Simulation summary

crystal	symmetry	case	theory	remark	result
Cd3CaO4	Cmmm	+1% biaxial strain in the (001) plane	MS-B86bl	-	energy relative to the unstrained cell 1.568 meV/atom; mean in-plane stress, positive in tension 1.913 GPa
monoclinic C28H16N2	C2/c	at 1.5 GPa	rVV10	-	longest distance from N to its first shell of neighbours 1.348 Å
tetragonal Gd3S2F4	I4/mmm	+1.5% uniaxial strain along [001]	HSEsol	-	calculated band gap 0.00 eV
orthorhombic Fe2VB4	Immm	-	BEEF-vdW	-	density of states within about 0.2 eV of the Fermi level 0.569 states/eV per atom; spin polarisation near the Fermi level -57.04 %; largest spin moment on one atom 1.201 μB
orthorhombic HgCdSSe	Ima2	+1% biaxial strain in the (001) plane	Stillinger-Weber (force field)	-	volume 26.7 Å³ per atom
trigonal In2Ag3	P-3m1	-	r2SCAN	-	energy of formation -0.03 eV per atom
rhombohedral AlGa3BSb5	R3m	-	LDA	-	density of states within about 0.2 eV of the Fermi level 0.033 states/eV per atom
rhombohedral RhKCl6	R-3	-	rSCAN	doubtful: a missing or small moment may come from starting with too little spin, or none	density of states within about 0.2 eV of the Fermi level 1.003 states/eV per atom
In3Ga2Sb5	P4/mmm	-	r2SCAN	-	energy of formation 0.17 eV per atom
cubic Co4Mo4SiGe3	P-43m	-	PET-OMat-S (machine-learned potential)	-	longitudinal speed of sound in a polycrystal 5.632 km/s; transverse speed of sound in a polycrystal 2.756 km/s; elastic Debye temperature 375.2 K
LiRhSi2O6	R3	-	r2SCAN	-	mean electron mass 2.47 electron masses
HgN4H8Cl2	C2/m	on the lattice of ZnN4H8Cl2	r2SCAN	-	onset of strong absorption (10 per μm) 5.051 eV; reflectance at 589 nm 9.913 %; refractive index at 589 nm 1.919; extinction coefficient at 589 nm 0.000; refractive index at 193 nm 2.322; extinction coefficient at 193 nm 0.725
Ni2AuAgIn4	P2/m	-	PET-OMat-S (machine-learned potential)	-	lowest optical phonon at the zone centre (negative if imaginary) 45.15 cm⁻¹
monoclinic AlLu4SiNO8	P2_1/c	-	MACE-MPA-0 (machine-learned potential)	-	bulk modulus 149 GPa
monoclinic In4N3P	Cm	-	N12	-	energy of formation 0.21 eV per atom
tetragonal LiRu5Hf4	P4/mmm	-	PBEsol	-	lowest optical phonon at the zone centre (negative if imaginary) 38.92 cm⁻¹
Ca2HfTiO6	I4/m	at 3 GPa	PBEsol	-	calculated band gap 2.97 eV
trigonal Be2Cd2SSe3	P3m1	-	PBEsol	-	hole mass (harmonic mean over directions) 0.363 m_e; shear modulus (Hill average) 22.80 GPa; Young's modulus (Hill average) 61.01 GPa; elastic constant C11 88.24 GPa; elastic constant C12 42.03 GPa
orthorhombic La4SbTe3	Cmmm	-	HSE12s	-	calculated band gap 0.00 eV
rhombohedral Sc2SbS	R-3m	-	PBEsol	-	elastic Debye temperature 385.4 K
triclinic Ti10ON	P-1	+1% uniaxial strain along [001]	r2SCAN	-	lattice constant a 5.092 Å; lattice constant b 5.572 Å; lattice constant c 7.651 Å; density 4.689 g/cm³; mean distance to the nearest neighbour 2.068 Å; shortest distance from Ti to its first shell of neighbours 2.058 Å
orthorhombic Pd2TiZr2Si3	Cmc2_1	-	PBEsol	-	energy of formation -0.97 eV per atom
orthorhombic Hg3CdSTe3	Amm2	-	PBEsol	-	energy of formation -0.20 eV per atom
trigonal PbSn4	P-3m1	on the lattice of In4Pb	r²SCAN-L	-	density of states within about 0.2 eV of the Fermi level 0.538 states/eV per atom
anti-CdI2-type dititanium monoxide	-	-0.5% uniaxial strain along [0001]	GFN1-xTB (tight binding)	-	density of states within about 0.2 eV of the Fermi level 2.283 states/eV per atom; mean Fermi velocity 0.807 10⁵ m/s; energy relative to the unstrained cell -0.011 meV/atom; uniaxial stress, positive in tension -0.978 GPa
trigonal Pb3Cl2Br4	P-3m1	-	rev-vdW-DF2	doubtful: it relaxed to a cell whose proportions differ from the given one's by over 8%	energy of formation -1.18 eV per atom
tetragonal MnMgRb2F6	P4/mmm	+0.5% biaxial strain in the (001) plane	HSE06	not the ground state	largest spin moment on one atom 4.652 μB; energy relative to the unstrained cell 0.155 meV/atom; mean in-plane stress, positive in tension 0.643 GPa
rhombohedral HfMg2AsO6	R3	-	SevenNet-0 (machine-learned potential)	-	volume 11.7 Å³ per atom
cubic Al4ZnY	F-43m	-	r2SCAN	-	density 3.828 g/cm³; mean distance to the nearest neighbour 2.874 Å; lattice constant a 7.691 Å; mean distance from the Zn site to its 16 nearest neighbours 3.224 Å
La2ScAlO6	C2/m	-	HSE06	-	calculated band gap 5.49 eV
trigonal SnCuF6	P-31c	-	PBEsol+DMFT	-	largest lasting moment of a d shell in the paramagnet 0.960 μB; largest instantaneous moment of a d shell 0.982 μB
orthorhombic Sc3YSb3Te	Imma	-	vdW-DF-cx	doubtful: it includes the strain energy of another functional's geometry	energy of formation -1.12 eV per atom